Ca6SiGeO2 (space group Imm2) by PBE+D3(BJ) → E_mix (ref. Ca3SiO and Ca3GeO, both Imma) 0.241 meV atom⁻¹
Ca12SiGe3O4 (space group Pmm2) by PBEsol → E_mix (ref. Ca3SiO and Ca3GeO, both Imma) 0.012 meV atom⁻¹